* tungsten disilicide (WSi2) [I4/mmm], solute Mo atoms, rich limits set by the pure elements or spontaneous vacancies, ignoring other compounds: RPBE on r²SCAN geometries (remark: not checked against measurements; may not be converged with the cell's size; this route is in doubt) equilibrium Ea for interstitial diffusion from the ground-state site, W-rich 9.51 eV, equilibrium Ea for interstitial diffusion from the ground-state site, Si-rich 10.41 eV
* the reaction CH2C(O)CHCHCHCH* → CHCHCHCHC(CH)O* + H* on Ir(211): r²SCAN+rVV10//rev-vdW-DF2 (remark: not checked against measurements) surface reaction energy ΔE, each adsorbate in its own cell -0.45 eV